Simulation summary

La2O6ScY in P-6m2, No. 187 by B1WC (remark: doubtful: it includes the strain energy of another functional's geometry) → energy of mixing from LaScO3 and LaYO3 in the P-6m2 structure 16.14 meV/atom